First-principles data

Compound	Case	Functional	Remark	s-orbital spin population in the atom's PAW sphere [electrons]	p component of the local spin magnetization in the PAW sphere [electrons]
amorphous InGaZnO4 (cooled at 270 K/ps)	O atom (neighbours Ga at 1.92 Å (which has 4 O), In at 2.20 Å (4 O), In at 2.24 Å (5 O), In at 2.35 Å (6 O); 2.7 Å from the defect) at an O vacancy (charge +1; the missing O was bonded to 2 In and 2 Zn; nearest metals Zn at 1.9 Å, In at 2.2 Å, In at 2.3 Å, Zn at 2.5 Å and Zn at 3.2 Å)	LAK on r²SCAN geometries	a learned potential made the glass; this form is never the stable one in HSE06	0.009	0.039